* bare Ir(111) slab, Cl atom (bonded to W) of intact adsorbed WCl5, surface coverage 0.98 nm⁻²: RPBE ΔSCF on r2SCAN+rVV10 geometries (remark: its lab check passed, but had no case like this; a charge-transfer final state, so the main line may lie higher) Cl 2p3/2 binding energy (referenced to the Fermi level, calibrated to one measured line) 197.76 eV
* W(110), with half a layer of O in threefold hollows (2×1), Cl atom (in Cl3Ti; bonded to Ti, and to 2 W of the surface) of the adsorbed product of the step TiCl4 → TiCl3* + Cl*, coverage 0.88 per nm²: PBEsol ΔSCF on r2SCAN+rVV10 geometries (remark: its lab check passed, but had no case like this; the product may have lower forms) Cl 2p3/2 binding energy (referenced to the Fermi level, calibrated to one measured line) 198.93 eV
* bare Cu(111) slab, Cl atom (bonded to Si, and to Cu of the surface; one of 2 alike) of intact adsorbed SiCl3, surface coverage 1.14 nm⁻²: RPBE ΔSCF on r2SCAN+rVV10 geometries (remark: its lab check passed, but had no case like this) Cl 2p3/2 binding energy (referenced to the Fermi level, calibrated to one measured line) 199.00 eV
* bare, unpassivated (-111) surface of the monoclinic polymorph of HfO2, Cl atom (in Cl4Nb; bonded to Nb) of reacted NbCl5 (split into Cl4Nb (on Hf and O) and Cl (on Hf)), surface coverage 0.76 nm⁻²: r2SCAN ΔSCF on r2SCAN+rVV10 geometries (remark: its lab check passed, but had no case like this; other products may be lower) Cl 2p3/2 BE (vs. E_vac of the adsorbate-free surface, one-point calibration to experiment) 204.09 eV
* NH2/H-terminated AlN(10-10) (one NH2 on each top-layer Al, one H on each top-layer N), Cl atom (bonded to Si; accepting 2 H bonds from N; one of 2 alike) of intact adsorbed SiCl4, surface coverage 1.08 nm⁻²: PBEsol ΔSCF on r2SCAN+rVV10 geometries (remark: its lab check passed, but had no case like this) Cl 2p3/2 BE (vs. E_vac of the adsorbate-free surface, one-point calibration to experiment) 202.47 eV
* Ru(0001), with a quarter layer of O in hcp hollows (2×2), Cl atom (bonded to W, and to Ru of the surface; one of 2 alike) of intact adsorbed WCl5, coverage 0.99 per nm²: r2SCAN ΔSCF on r2SCAN+rVV10 geometries (remark: its lab check passed, but had no case like this) Cl 2p3/2 binding energy (referenced to the Fermi level, calibrated to one measured line) 198.42 eV
* bare Co(0001), Cl atom (bonded to 3 Co of the surface) of the adsorbed product of the step BCl3 → BCl2* + Cl*, coverage 1.19 per nm²: RPBE ΔSCF on r2SCAN+rVV10 geometries (remark: its lab check passed, but had no case like this; the product may have lower forms) Cl 2p3/2 binding energy (referenced to the Fermi level, calibrated to one measured line) 198.75 eV
* bare, unpassivated (-111) surface of the monoclinic polymorph of ZrO2, Cl atom (bonded to 2 Zr of the surface) of the adsorbed product of the step TiCl3* → TiCl2* + Cl* (earlier: TiCl4 dissociates at its bond to Cl), surface coverage 0.75 nm⁻²: HSE06 ΔSCF on r2SCAN+rVV10 geometries (remark: its lab check passed, but had no case like this; the product may have lower forms) Cl 2p3/2 BE (vs. E_vac of the adsorbate-free surface, one-point calibration to experiment) 203.21 eV
* bare Pd(111) slab, Cl atom (in Cl3Si; bonded to Si, and to Pd of the surface) of reacted Si2Cl6 (split into Cl3Si (on Pd), 2 × Cl (on Pd) and ClSi (on Pd)), surface coverage 0.95 nm⁻²: r2SCAN ΔSCF on r2SCAN+rVV10 geometries (remark: its lab check passed, but had no case like this; other products may be lower) Cl 2p3/2 binding energy (referenced to the Fermi level, calibrated to one measured line) 198.19 eV
* Si0.5Ge0.5(100), with OH on each dimer's Si and H on its Ge, on alternate sides of the row, Cl atom (in Cl3Ti; bonded to Ti; accepting an H bond from O; one of 3 alike) of the adsorbed product of the step O-H* + TiCl4 → O-TiCl3* + HCl, coverage 0.82 per nm²: HSE06 ΔSCF on r2SCAN+rVV10 geometries (remark: its lab check passed, but had no case like this; one random arrangement of the alloy; the product may have lower forms; less sure, as electrons probably drifted into a level that the hole pulls down) Cl 2p3/2 BE (vs. E_vac of the adsorbate-free surface, one-point calibration to experiment) 203.99 eV
* OH/H-terminated Ge(100)-(2×1) (one of each per dimer, all OH on the same side of the dimer row), Cl atom (bonded to Ge of the surface; accepting an H bond from O) of reacted HfCl4 (split into Cl3HHfO (with OH from the slab, on O) and Cl (on Ge)), surface coverage 0.78 nm⁻²: HSE06 ΔSCF on r2SCAN+rVV10 geometries (remark: its lab check passed, but had no case like this; other products may be lower) Cl 2p3/2 BE (vs. E_vac of the adsorbate-free surface, one-point calibration to experiment) 203.44 eV
* OH- and NH-covered beta-phase Si3N4(0001) (6.0 and 6.0 per nm², respectively), Cl atom (bonded to Si; accepting 2 H bonds from O) of intact adsorbed Si2Cl6, surface coverage 0.67 nm⁻²: PBEsol ΔSCF on r2SCAN+rVV10 geometries (remark: its lab check passed, but had no case like this; the surface is metastable, as it has a lower form; partly dissociated, with a bond stretched by over 18%; a bond of the surface opens) Cl 2p3/2 BE (vs. E_vac of the adsorbate-free surface, one-point calibration to experiment) 203.85 eV
* uncovered (111) face of In2O3 in its bixbyite form, Cl atom (bonded to 2 In of the surface) of reacted Cl2 (split into Cl (on O) and Cl (on In)), surface coverage 0.56 nm⁻²: r2SCAN ΔSCF on r2SCAN+rVV10 geometries (remark: its lab check passed, but had no case like this; other products may be lower) Cl 2p3/2 BE (vs. E_vac of the adsorbate-free surface, one-point calibration to experiment) 203.53 eV
* clean silicon (111) surface with its 2×2 adatom–rest-atom reconstruction, Cl atom (bonded to Si of the surface) of reacted BCl3 (split into BCl2 (on Si) and Cl (on Si)), surface coverage 0.65 nm⁻²: r2SCAN ΔSCF on r2SCAN+rVV10 geometries (remark: its lab check passed, but had no case like this; the real surface's full reconstruction is left out; other products may be lower) Cl 2p3/2 BE (vs. E_vac of the adsorbate-free surface, one-point calibration to experiment) 204.02 eV
* MgO(100) (clean surface), Cl atom (in Cl3Ti; bonded to Ti; Cl-Ti 2.21 Å) of the adsorbed product of the step TiCl4 → TiCl3* + Cl*, surface coverage 0.71 nm⁻²: HSE06 ΔSCF on r2SCAN+rVV10 geometries (remark: its lab check passed, but had no case like this; the product may have lower forms) Cl 2p3/2 BE (vs. E_vac of the adsorbate-free surface, one-point calibration to experiment) 203.31 eV
* bare zinc-blende ZnS(110), Cl atom (in Cl3Si; bonded to Si; one of 2 alike) of reacted SiCl4 (split into Cl3Si (on S and Zn) and Cl (on Zn)), surface coverage 0.82 nm⁻²: HSE06 ΔSCF on r2SCAN+rVV10 geometries (remark: its lab check passed, but had no case like this; other products may be lower) Cl 2p3/2 BE (vs. E_vac of the adsorbate-free surface, one-point calibration to experiment) 205.08 eV